The O_N–Sc_Al pair in AlN (charge -1, atom: Sc with 3 N at 2.06 to 2.21 Å and 1 O at 2.08 Å, part of the defect) was studied in r2SCAN meta-GGA, where its Bader charge of Sc (ground state) equals 1.73 e.
Within r2SCAN meta-GGA, the Sc_Si–Ti_Si pair in 4H-SiC (space group P63mc, #186) (4H polytype, charge -1, on the Si site with 4 C at 1.88 to 1.89 Å, atom: Sc with 4 C at 2.10 to 2.14 Å, part of the defect) is found to have a Bader charge of Sc (ground state) of 1.70 e.
Within r2SCAN meta-GGA, Sc migration by the vacancy mechanism in Nb4N3 (space group I4/mmm) (on Nb's site, paired with a vacancy of Nb) is found to have a Bader charge of Sc (in the lowest state) of 1.68 e, a magnetic moment of Sc (in the lowest state) of 0 μB, a relaxation volume (in the lowest state) of -2.1 Å³ and a shortest Sc-N distance (in the lowest state) of 2.16 Å.